We ran r²SCAN on Y$_{8}$IrCu$_{2}$ (space group C2/m, monoclinic) and found that its V/N is 25.9 Å³/atom.

When SrRhGe (space group P4/nmm, tetragonal) is calculated with r2SCAN+rVV10, the reflectance (λ = 450 nm) is 33 %, the reflectance (λ = 550 nm) is 42 %, the reflectance (λ = 633 nm) is 54 % and the reflectance (λ = 650 nm) is 55 %.

When CaYNi2P2 (space group P-3m1) is calculated with r²SCAN, the Ca 3d partial density of states at the Fermi level per eV per Ca atom is 0.13, the Y 4d partial density of states at the Fermi level per eV per Y atom is 0.26, the Ni 3d partial density of states at the Fermi level per eV per Ni atom is 0.34 and the P 3p partial density of states at the Fermi level per eV per P atom is 0.20.

When Sc$_{4}$Mg (space group I4/mmm, tetragonal) is calculated with r²SCAN, the bare conduction-electron plasma energy E$_{p}$ is 2.73 eV, the unscreened plasma energy (minimum over polarisation directions) is 2.10 eV, the lowest plasmon energy ħω_pl is 4.94 eV, the photon-energy span of the clear window above the plasmon is 0.00 eV, the Q$_{LSP}$ (−ε′/ε″) at 633 nm is 0.22 and the α$_{s}$ (opaque sample) is 44 %.

When CuScSnTe$_{3}$ (space group Cmcm, orthorhombic) is calculated with r²SCAN, the E$_{g}$ (r2SCAN, no SOC) is 0.23 eV.

When Zn$_{5}$TeSe$_{4}$ (space group I$\bar{4}$m2, tetragonal) is calculated with r²SCAN, the energy separation between the two highest valence bands is 0.00 eV.

When La$_{3}$Ag (space group Imm2, orthorhombic) is calculated with r²SCAN, the CIE L* is 86, the CIELAB red-green coordinate a* is -2, the CIELAB b* (+ yellow, − blue) is 5 and the CIELAB chroma C* is 6.

We ran r2SCAN with spin–orbit coupling on In$_{3}$PaF$_{8}$ (space group Pm$\bar{3}$m, cubic) and found that its spin splitting ΔE$_{VB}$ is 0.00 meV, its valence-band spin-splitting coefficient α is 0.00 eV Å, its energy separation of the spin-split conduction bands is 0.00 meV and its spin-splitting coefficient α for conduction electrons is 0.00 eV Å.